| crystal | symmetry | system | method | remark | summed spin population Σρ(Cl) [electrons] | summed spin population Σρ(F) [electrons] | summed spin population Σρ(O) [electrons] | summed spin population Σρ(Zr) [electrons] |
|---|---|---|---|---|---|---|---|---|
| monoclinic zirconia | No. 14 | F_O–Cl_O pair, q = -1, S = 1/2, 3-fold and 3-fold coordinated O sites with mean Zr–O distances of 2.09 and 2.09 Å, approximate C1 symmetry | DD-PBE0 on HSE06 geometries | this charge is never the stable one | 0.01 | 0.00 | 0.29 | 0.69 |